Simulation summary

Crystal  Case  Theory  Remark  Result
Al(CH₃CH(CH₂)CH₃)3(ads) on RhAl(110) terminated by a mixed Al/Rh layer  -  RPBE//rev-vdW-DF2  the same calculation in rev-vdW-DF2 missed its lab check; some starts fell apart, so it may be short-lived  adsorption energy (negative if bound) 0.54 eV; formation energy (against Al(s), CH4(g) and H2(g)) 10.19 eV
Sr-doped polar orthorhombic HfO₂ (Pca2₁) with Sr on 3.12% of cation sites and charge-compensating vacancies on 1.56% of O sites  -1% biaxially strained (111) film, disorder represented by a single Hf₃₁SrO₆₃ SQS, concerted polarization flip via Pbcm as the oxygens pass between cations from one side of their plane to the other  r²SCAN  the same calculation in r2SCAN+rVV10 missed its lab check; real films switch at far lower fields  intrinsic coercive field from the path's steepest slope (forward) 19.4 MV/cm; intrinsic coercive field from the path's steepest slope (backward) 20.3 MV/cm
bare α-Al₂O₃ (0001) substrate  surface O atom (bonded to 2 Al, and to Si of the adsorbate; 0.2 Å above the adsorbate-free surface's top heavy atom) beside reacted SiH4 (split into SiH3 (on Al and O) and H (on Al)), surface coverage 0.73 nm⁻²  HSE06 ΔSCF on r²SCAN+rVV10 geometries  its lab check passed, but had no case like this; other products may be lower  core-level O 1s binding energy (from the vacuum level of the adsorbate-free surface, calibrated to one measured line) 537.15 eV; core-level O 1s binding-energy shift (relative to the substrate's own line) 1.91 eV
an isolated pair of neutral H and In atoms  lowest electronic state found, classical scattering by the repulsive part of the potential, by centre-of-mass energy  scalar-relativistic CCSD(T)  not checked against measurements  momentum-transfer cross section (at 100 eV) 1.11 Å²; momentum-transfer cross section (at 300 eV) 0.531 Å²; momentum-transfer cross section (at 1000 eV) 0.196 Å²; momentum-transfer cross section (at 3000 eV) 0.0627 Å²